## reaction Rh(C2H4)2(Cp)* → Rh(cyclo[CCHCHCHCH])(C2H4)2* + H* on Rh(111) precovered with 10.2 O per nm², slab cell with a surface area of 1.57 nm²
RPBE//rev-vdW-DF2 results
remark: any barrier to entering the layer is left out
TS energy vs. gas-phase reactant: 1.37 eV

## H2O* dissociation to OH* + H* on O/Ru(10-15) with 13.3 O atoms/nm², slab cell with a surface area of 1.35 nm²
RPBE//rev-vdW-DF2 results
remark: the barrier may be too high, as the path starts above the reactants' lowest state; the layer rearranges into a higher form than its reference, and a lower one may exist; the search may have missed a lower arrangement of the layer
TS energy vs. gas-phase reactant: 1.87 eV
ΔΔE_TS (covered − clean, each vs. gas phase): 1.58 eV

## the reaction Ti(C6H6)2* → Ti(C6H6)* + C6H6* on Si-terminated C54-TiSi2(111) precovered with 17.6 Si per nm², 1.82 nm² cell
RPBE//rev-vdW-DF2 results
remark: the layer is metastable; DFT didn't follow the whole path
TS energy vs. gas-phase reactant: 0.77 eV

## elementary step H2O2* + * → OOH* + H* on Mo(110)
optB88-vdW//rev-vdW-DF2 results
remark: the same calculation in rev-vdW-DF2 missed its lab check; only an estimate, as no saddle converged; a reactant or product has no intact minimum
TS energy vs. gas-phase reactant: -0.83 eV

## SiH3F* → SiH3* + F* on the Si-terminated (10-11) surface of hexagonal MoSi2
RPBE//rev-vdW-DF2 results
TS energy vs. gas-phase reactant: 1.08 eV

## reaction O2* → 2 O* on Ir(111) precovered with 1.9 (MeCp) per nm², slab cell with a surface area of 1.61 nm²
optB88-vdW//rev-vdW-DF2 results
remark: the same calculation in rev-vdW-DF2 missed its lab check on clean surfaces' barriers; any barrier to entering the layer is left out
TS energy vs. gas-phase reactant: -1.74 eV

## Al(CH3)3* → Al(CH3)2* + CH3* on Al-terminated θ-CuAl2(001) with 8.2 preadsorbed Cl atoms per nm², slab cell with a surface area of 1.46 nm²
optB88-vdW//rev-vdW-DF2 results
remark: the same calculation in rev-vdW-DF2 missed its lab check on clean surfaces' barriers; the surface itself rearranges; the layer rearranges into a higher form than its reference, and a lower one may exist; any barrier to entering the layer is left out
TS energy vs. gas-phase reactant: -0.17 eV